compound; space group; method; result
SrPtSn; Pnma; r2SCAN+rVV10; E_f -0.94 eV atom⁻¹
SrY₂Te₄; P2/m; r2SCAN+rVV10; calculated E_gap 1.00 eV